First-principles data

Crystal  Space group  Theory  NN Zn–Ga separation [angstrom]  Shortest Ga–Ga distance [angstrom]  NN Zr–Ga separation [angstrom]
Zr$_3$ZnGa$_3$  C2/m, no. 12  r2SCAN  2.43  2.51  2.80